Calculated properties

Compound  Space group  Method  Structural energy difference relative to the P21/c form [meV atom⁻¹]
MoO3-II  P21/m  DFT (LDA)  41.04
anatase-type ZrO2  I41/amd  SevenNet-0 (machine-learned potential)  18.18